DFT results

orthorhombic La3CuO6 (Cmc2_1), neutral O vacancy defect (Vac_O) (site 4 of 4), 40 atoms per supercell by revPBE0 (remark: doubtful) => calculated largest eigenvalue gap in the neighborhood of the Fermi level 2.720 eV
tetragonal Mg2CdZnSe4 (I-42m), S substitutional on Se (S_Se), on 1 of 16 sublattice sites by BLYP => calculated largest eigenvalue gap in the neighborhood of the Fermi level 1.884 eV, calculated occupied-unoccupied gap 1.884 eV
CsYCdBr6 (P312), neutral Br interstitial, 27-atom cell by DSH (remark: doubtful) => calculated largest eigenvalue gap in the neighborhood of the Fermi level 3.877 eV
cubic Au3NbTe4 (P-43m), As substitutional on Te (As_Te), on 1 of 16 sublattice sites by PBEsol => calculated largest eigenvalue gap in the neighborhood of the Fermi level 0.911 eV, calculated occupied-unoccupied gap 0.000 eV
monoclinic In2Ga2Se3Te (Cm), neutral Te vacancy defect (Vac_Te), 48 atoms per supercell by r2SCAN+D3(BJ) => calculated largest eigenvalue gap in the neighborhood of the Fermi level 0.558 eV, calculated occupied-unoccupied gap 0.558 eV
rhombohedral Na2AgTlF6 (R3), neutral Tl-on-Na antisite (Tl_Na) (site 2 of 2), 30 atoms per supercell by DD-RSH-CAM (remark: doubtful) => calculated largest eigenvalue gap in the neighborhood of the Fermi level 5.232 eV
SrH2O2 (Pnma) by evGW@r2SCAN => calculated largest eigenvalue gap in the neighborhood of the Fermi level 7.457 eV, calculated occupied-unoccupied gap 7.457 eV
orthorhombic Ag2HgSnS2Se2 (Fmm2), Si substitutional on Sn (Si_Sn), on 1 of 4 sublattice sites by HISS => calculated largest eigenvalue gap in the neighborhood of the Fermi level 1.245 eV, calculated occupied-unoccupied gap 1.245 eV
rhombohedral LaFBrI (R3m), Te substitutional on I (Te_I), on 1 of 7 sublattice sites by PBE0 => calculated largest eigenvalue gap in the neighborhood of the Fermi level 2.236 eV, total magnetic moment per cell 1 Bohr magnetons, maximum spin magnetic moment on a single atom 0.531 Bohr magnetons
CaGeO3 perovskite (Pnma), Y substitutional on Ca (Y_Ca), on 1 of 8 sublattice sites by optB86b-vdW => calculated largest eigenvalue gap in the neighborhood of the Fermi level 2.284 eV, calculated occupied-unoccupied gap 0.000 eV
monoclinic CaV2O6 (C2/c), W substitutional on vanadium (W_V), on 1 of 8 sublattice sites by DD-RSH-CAM (remark: doubtful) => calculated largest eigenvalue gap in the neighborhood of the Fermi level 5.469 eV
Cs2PbCl6 (P-3), neutral Cl vacancy, 27-atom cell by HSE06 => calculated largest eigenvalue gap in the neighborhood of the Fermi level 2.916 eV, calculated occupied-unoccupied gap 0.810 eV, total magnetic moment per cell 1 Bohr magnetons, maximum spin magnetic moment on a single atom 0.209 Bohr magnetons